Calculated properties

crystal & theory & minimum bond length from adsorbed-species titanium to surface nitrogen [angstrom] & shortest Ti(adsorbate)–Ti(surface) bond length [angstrom] & minimum bond length from adsorbed-species chlorine to surface titanium [angstrom] & d_Ti–Cl of the adsorbed species [angstrom] \\
\hline
N/Ti-terminated TiN(100) with adsorbed TiCl$_{4}$ & rev-vdW-DF2 & 1.95 & 3.01 & 2.51 & 2.38 \\